Calculated properties

Within r2SCAN on HSE06 geometries, the Hᵢ–V_Al complex in theta-Al₂O₃ (charge -1, spin 1/2, on the Al site with 4 O at a mean 1.77 Å, about Cs symmetry, nucleus: O with 4 Al at 1.80 to 2.02 Å, 2.61 Å from the atom with the most spin, mean of 2 alike) (remark: in a test radical the isotropic part was over 25% off the all-electron value) is found to have an isotropic ¹⁷O HFCC of -8.71 MHz and an anisotropic ¹⁷O hyperfine coupling constant b (A∥ = a + 2b) of -6.64 MHz.
Within DD-PBE0 on HSE06 geometries, Lu_Hf in o-HfO₂ (Pca2₁) (charge +1, spin 1, about C1 symmetry, nucleus: O with 2 Hf at 2.12 to 2.16 Å, 1 Lu at 2.35 Å and 1 O at 2.36 Å, with the most spin) (remark: a lower, rearranged state exists; the electron may be partly the host's own) is found to have an isotropic ¹⁷O HFCC of -23.1 MHz, an anisotropic ¹⁷O hyperfine coupling constant b (A∥ = a + 2b) of -48.2 MHz, an oxygen-17 quadrupole coupling constant (QCC) of -10.4 MHz and a N↑ − N↓ in the atom's Voronoi cell of 0.618 electrons.